DFT results

Q: What does RPBE//r2SCAN+rVV10 give for the etch step (*Si)2(*SiH)SiH + HCl(g) → (*Si)(*SiH)SiHCl + *SiH (HCl breaking the Si-Si back bond; doped with As; As in place of a subsurface Si, two bonds from the site) on Si(100)-(2×1), with one H on each dimer atom (1.18 nm² cell) (remark: not checked against measurements; a state is metallic, and so sensitive to the k-mesh)?
A: The E_ads of the reactant (negative if bound) is 0.16 eV and the ΔE_r for the best of the sites examined (separated reactants to product) is 0.28 eV.